Computed values

We ran scalar-relativistic r2SCAN on the As–Os pair (neutral atoms, isolated) (lowest-lying state found, rV(r)/(Z_1Z_2) in atomic units) (remark: not checked against measurements) and found that its screening function (0.8 Å apart) is 0.0112 and its screening function (0.9 Å apart) is 0.00769.